Calculated properties

## CuMn2F6 in P321
r²SCAN results
volume: 12.2 Å³ per atom

## CoPt5P in P4/mmm
r²SCAN results
volume: 15.0 Å³ per atom

## CsHgCl3 in P3_221
PBE results
crystallographic density Dx: 4.12 g/cm3
energy above the convex hull of competing phases: -5 meV per atom
cohesive energy: 2.28 eV/atom

## RbCuO in Cmcm
r2SCAN+rVV10 results
crystallographic density Dx: 3.99 g/cm3
energy above the convex hull of competing phases: 15 meV per atom
cohesive energy: 3.66 eV/atom